[DFT-r2SCAN] HfB2 in Cmmm: density of states within about 0.4 eV of the Fermi level = 0.089 states/eV per atom
[DFT-PBEsol] CuInSe2 (copper indium diselenide) in R3m, no. 160, Ga replacing In, substituted fraction x = 1/7: density of states within about 0.4 eV of the Fermi level = 0.155 states/eV per atom
[GFN1-xTB (tight binding)] Ge3Si3C2 in R3m, no. 160, neutral Ge monovacancy (next to 1 C), cell size N_atoms = 32: density of states within about 0.4 eV of the Fermi level = 0.180 states/eV per atom
[DFT-PBEsol] NiAg3In8 in P422: density of states within about 0.4 eV of the Fermi level = 0.417 states/eV per atom